Computed values

Formula & Symmetry & Case & Method & Remark & Result \\
\hline
WC-type TeZr & - & In-for-Zr substitution, 1 in every 18 substituted & OFR2 & - & density of states within about 0.4 eV of the Fermi level 0.368 states/eV per atom \\
SnIrPtO6 & Cm & - & rev-vdW-DF2 & - & density of states within about 0.4 eV of the Fermi level 0.475 states/eV per atom; spin polarisation near the Fermi level -11.81 %; largest spin moment on one atom 0.374 μB; energy of mixing from SnPt2O6 and SnIr2O6 in the C2/m structure 11.28 meV/atom \\
monoclinic BGa7Ta2W4 & C2 & - & DFT (PBEsol) & - & density of states within about 0.4 eV of the Fermi level 0.477 states/eV per atom \\
tetragonal Ni5Pt & P4/mmm & - & PET-OMat-S (machine-learned potential) & - & formation energy 0.0 eV/atom \\
monoclinic MoPt4W & C2/m & - & TM & - & density of states within about 0.4 eV of the Fermi level 0.556 states/eV per atom \\
triclinic Bi2STe2 & P-1 & Sb-for-Bi substitution (3-fold site), 1 in every 12 substituted & DFT (PBEsol) & - & theoretical gap between filled and empty levels 0.162 eV \\
rhombohedral Ag3Mg4 & R-3 & neutral antisite Mg on the Ag sublattice, Ag-rich case, periodic cell with 28 atoms & DFT (PBEsol) & - & formation energy 0.9 eV \\
tetragonal Se4V5 & I4/m & Au-for-vanadium substitution (12-fold site), 1 in every 15 substituted & r2SCAN+SOC & doubtful: it includes the strain energy of another functional's geometry & substitution energy 2.5 eV \\
triclinic Ag2Pt3 & P1 & neutral Ag vacancy (site 3 of 4), Pt-rich case, periodic cell with 30 atoms & SevenNet-l3i5 (machine-learned potential) & - & formation energy 1.0 eV \\
(010) monoclinic IrTi4Zr surface & C2/m & 4.5 Å thick film & r2SCAN+SOC & - & work function 4.1 eV \\
KNa2P & Pmmn & (010) surface, 16.0 Å film & vdW-DF3-opt2 & - & electron affinity 2.6 eV \\
(100) orthorhombic TiV5 surface & Cmmm & 8.6 Å thick film & hybrid DFT (HSE06) & - & density of states within about 0.2 eV of the Fermi level 0.901 states/eV per atom \\
(010) monoclinic As4Ca3Zn2 surface & C2/m & 8.2 Å thick film & DFT (PBEsol) & - & surface energy 0.9 J/m2 \\
EuPtGe3 & I4mm & - & optPBE-vdW & doubtful & density of states within about 0.2 eV of the Fermi level 0.627 states/eV per atom; spin polarisation near the Fermi level 45.43 % \\
hexagonal CMo2Si & P-6m2 & neutral Si vacancy, 36-atom cell, chemical potentials of the pure elements & DFT (r2SCAN) & - & formation energy 1.5 eV \\
Y2Ni2Sn & P2/m & - & DFT (r2SCAN) & - & lattice constant a 3.907 Å; lattice constant b 3.732 Å; lattice constant c 7.200 Å; density 6.800 g/cm³; mean distance to the nearest neighbour 2.653 Å; mean distance from Ni to its 9 nearest neighbours 2.761 Å \\